First-principles data

When the reaction [C2H5O]* + Mo(CO)6 → [C2H5O]Mo(CO)5* + CO at a full inhibitor layer of ethanol (bound by EtOH → C2H5O* + ½ H2; 5.9 per nm²) on clean (110) facet of Mo (1.54 nm² cell) is calculated with optB88-vdW//r2SCAN+rVV10 (remark: not checked against measurements; the top may be a constrained point on the way into the layer), the transition-state energy referenced to the reactants at infinite separation is 1.63 eV.
We ran HISS on the interface of SiO2 on Si0.5Ge0.5(001) (strained to match Si) with a nearby Si dangling bond whose three back bonds go to Ge, O and Si (0.7 Å into the Si0.5Ge0.5 from interface 2, Fermi level at the VBM of Si0.5Ge0.5, against H2 molecules) (remark: one site in one model; not checked against measurements) and found that its E_form(q = +1) with respect to the H-passivated site is 0.92 eV, its E_form(q = 0) with respect to the H-passivated site is 1.12 eV and its E_form(q = -1) with respect to the H-passivated site is 2.34 eV.
When cyclo[CH(CH3)CH2CH2CH2CH2] adsorbed on Al/Sc-terminated Al3Sc(111) is calculated with detailed balance with unit sticking on r2SCAN+rVV10//rev-vdW-DF2 (remark: the same calculation in rev-vdW-DF2 missed its lab check on binding energies), the desorption rate constant at 200 °C, log10(k/s⁻¹) is 11.1, the desorption rate constant at 300 °C, log10(k/s⁻¹) is 11.9 and the desorption rate constant at 400 °C, log10(k/s⁻¹) is 12.5.
We ran r2SCAN+rVV10//rev-vdW-DF2 on the reaction Ti(CH3CH(CH3)O)2(NH)* → Ti(CH3CH(CH3)O)(NH)* + CH3CH(CH3)O* on N/Ti-terminated TiN(100) (remark: the same calculation in rev-vdW-DF2 missed its lab check) and found that its reaction barrier measured from the adsorbed reactant is 1.66 eV.
When the reaction Ru(Me-amd)* + H* → Ru* + HMe-amd* on Ru/Si-terminated CsCl-type RuSi(110) (HMe-amd: N,N'-dimethylacetamidine, Me-amd: N,N'-dimethylacetamidinate) is calculated with harmonic transition-state theory on r2SCAN+rVV10//rev-vdW-DF2 (remark: the same calculation in rev-vdW-DF2 missed its lab check on barriers; only an estimate, as no saddle converged), the log10(kf/s⁻¹) at 200 °C, per site at unit coverages is -1.9, the log10(kf/s⁻¹) at 300 °C, per site at unit coverages is 0.4, the log10(kf/s⁻¹) at 400 °C, per site at unit coverages is 2.0 and the log10 of the reverse rate coefficient in s⁻¹ per surface site at 300 °C, for unit coverages of the reacting species is 6.2.
We ran DFT (r2SCAN) on a Zn atom (bonded to 4 O at 1.95 to 2.04 Å) in InGaZnO4 in the amorphous state (defect-free, quenched sample 6) (remark: such values missed their lab check; a learned potential made the glass; the sign means little, as η is near 1) and found that its ⁶⁷Zn NMR quadrupolar coupling parameter C_Q is -19.7 MHz and its ηQ is 1.
When Zn/Sn co-substituted wurtzite GaN with cation-site fractions of 16.7% Zn and 16.7% Sn (stress-free, one quasi-random Ga32Zn8Sn8N48 cell, single domain) is calculated with r2SCAN+rVV10 (remark: not checked against measurements), the stiffness tensor element c11 is 315 GPa, the stiffness tensor element c12 is 129 GPa, the stiffness tensor element c13 is 97 GPa, the stiffness tensor element c33 is 342 GPa and the stiffness tensor element c44 is 81 GPa.
We ran PBE0-D3(BJ) on gaseous Zr(SiMe3)(OMe)3 and found that its d_Zr-Si (central atom-ligand bond) is 2.766 Å, its d_Zr-O (central atom-ligand bond) is 1.916 Å, its q_IAO of the central Zr is 1.36 e and its Bader partial charge on the Zr centre is 2.35 e.
We ran scalar-relativistic r2SCAN on a two-atom system of uncharged Sc and Ba in free space (lowest electronic state found, spin-unrestricted) and found that its excess of α over β electrons at an interatomic distance of 1.3 Å is 5, its excess of α over β electrons at an interatomic distance of 1.4 Å is 5, its excess of α over β electrons at an interatomic distance of 1.5 Å is 3, its excess of α over β electrons at an interatomic distance of 1.6 Å is 3, its excess of α over β electrons at an interatomic distance of 1.8 Å is 3 and its excess of α over β electrons at an interatomic distance of 2 Å is 3.
We ran CCSD(T)//ωB97X-D3(BJ) on the gas-phase dissociative ionization e⁻ + InH3(PH3) → InH3⁺ (as loosely held pieces) + PH3 + 2 e⁻ (remark: not checked against measurements) and found that its 0 K thermochemical threshold energy is 10.00 eV.
When Mg [Im-3m] is calculated with LAK (remark: not checked against measurements; the lattice has imaginary phonons at 295 K in one or more functionals), the ρ₀λ product (constant mean free path approximation) is 9.21 ×10⁻¹⁶ Ω m².
When AlN, layered hexagonal, buckling suppressed by constraint, Sc dopant on 16.7% of cation sites (clamped to the wurtzite phase's (0001) plane at -1% biaxial strain, one quasi-random Al40Sc8N48 cell) is calculated with DFT (r2SCAN) (remark: not checked against measurements), the a lattice parameter is 3.152 Å and the c is 4.515 Å.
When the reaction Hf* + 4 F* + 3 SiCl4(g) → Hf vacancy + HfFCl3(g) + 3 SiFCl3(g) at a top Hf atom (originally bonded to 5 F and 1 O) on amorphous-phase HfO2, θ(F) = 6.7 nm⁻² (1.19 nm² cell) is calculated with HSE06-D3(BJ)//r2SCAN+rVV10 (remark: r2SCAN+rVV10 missed its lab check on which materials etch; one patch of a glass that a learned potential made; the surface is metastable, as it has a lower form), the overall ΔE per removed atom is 3.05 eV.
When an O vacancy near the interface of amorphous Al2O3 on amorphous InGaZn4O7 (6.4 Å into the amorphous InGaZn4O7 from interface 1, at a site bonded to 1 Ga + 1 In + 2 Zn) is calculated with DFT (r2SCAN) (remark: one site in one model; shallow levels aren't counted; a lower structure may be missing), the stable charge state q at EF = EV (amorphous InGaZn4O7) is 2 e and the q at EF = E_CBM of amorphous InGaZn4O7 is 0.00 e.
We ran rev-vdW-DF2 on the band of the antisymmetric C-H stretch of CH3 bonded to O (16 modes per cell) on low-cristobalite SiO2(101) (OCH3 coverage: 4.9 nm⁻²) (1.6 nm² cell) (remark: not checked against measurements) and found that its IR band intensity per simulation cell (electric field along the surface normal) is 78 km/mol.
When the reaction GaCl(AsH3)(g) + e⁻ → Ga(AsH3)⁻(g) + Cl(g) is calculated with B2GP-PLYP-D3(BJ)//ωB97X-D3(BJ) (remark: not checked against measurements), the 0 K thermochemical threshold energy is 4.35 eV.